First-principles data

| Formula | Space group | Case | Functional | Magnetic moment of Li in the lowest-energy state [μB] | ΔV_rel (ground state) [Å3] | d_min(Li-Ti) in the lowest-energy configuration [Å] | d_min(Li-Si) in the lowest-energy configuration [Å] |
|---|---|---|---|---|---|---|---|
| Ti3SiC2 | P63/mmc | Li migration by the vacancy mechanism, on Si's site, paired with a vacancy of Si | r2SCAN | 0 | 4.3 | 2.76 | 2.84 |